Computed values

With DFT-PBEsol, we obtain for Bi substituting for Zn (Bi_Zn) (site 3 of 3) in monoclinic ordered Mg0.4Zn0.6Te (Cm, No. 8) (substitution level 1/9) (remark: doubtful) a net magnetic moment of the simulation cell (spin only) of 0.111 μB and a maximum local spin moment of 0.025 μB.